Simulation summary

ordered Ta₀.₅Nb₀.₅N [#38] was studied in PET-OMat-S (machine-learned potential), where its shear modulus (Hill average) equals 178.4 GPa, its Young's modulus (Hill average) equals 455.0 GPa, its highest zone-centre vibration of the computed cell equals 642.4 cm⁻¹, its energy of mixing from NbN and TaN in the P63/mmc structure equals -9.652 meV/atom, its Poisson's ratio (Hill average) equals 0.275 and its longitudinal speed of sound in a polycrystal equals 7.056 km/s.